Calculated properties

| compound | symmetry | system | method | result |
|---|---|---|---|---|
| Mo2 Ta1 W1 | Immm | - | PBEsol | DOS within ~0.2 eV of EF 0.417 states/eV per atom; mean magnitude of the group velocity on the Fermi surface 7.692 10⁵ m/s |
| Co1 Mg2 Sn1 | P63/mmc | (0001) surface plane, 8.6-Å-thick slab | N12 | DOS within ~0.2 eV of EF 0.473 states/eV per atom |
| Cr1 Ga2 S4 | P-3m1 | 2D slab, 1-layer-thick film | OFR2 | DOS within ~0.2 eV of EF 0.537 states/eV per atom; spin polarization near the Fermi level 59.10 %; largest on-site spin moment 3.382 μ_B |
| Al5 Co2 Cu2 Ir1 | C2/m | - | MS1 | DOS within ~0.2 eV of EF 0.441 states/eV per atom |
| Mo2SiGe3 | Cm | - | HSE12 | DOS within ~0.2 eV of EF 0.050 states/eV per atom |
| CoPt3 | R-3m | (11-20) surface, 8.2 Å film | optB88-vdW | DOS within ~0.2 eV of EF 1.407 states/eV per atom; spin polarization near the Fermi level -27.29 %; largest on-site spin moment 2.103 μ_B |
| Mo2 Ni1 | I4/mcm | (101) surface plane, 9.2-Å-thick slab | r²SCAN | DOS within ~0.2 eV of EF 1.140 states/eV per atom |
| As4 Ti1 Zr3 | P3m1 | - | MVS | DOS within ~0.2 eV of EF 0.359 states/eV per atom |
| Au1 Pd4 Sc5 | P4/mmm | (101) surface plane, 12.8-Å-thick slab | r2SCAN+SOC | DOS within ~0.2 eV of EF 0.652 states/eV per atom |
| Nb1 Si1 | P213 | - | HSE06 | DOS within ~0.2 eV of EF 0.306 states/eV per atom |
| As1 Hf1 P1 Zr1 | P-6m2 | (11-20) surface plane, 3.7-Å-thick slab | PBEsol | DOS within ~0.2 eV of EF 0.477 states/eV per atom |
| Mo6 Ta1 Ti2 | C2/m | (010) surface plane, 6.6-Å-thick slab | PBEsol | DOS within ~0.2 eV of EF 1.162 states/eV per atom |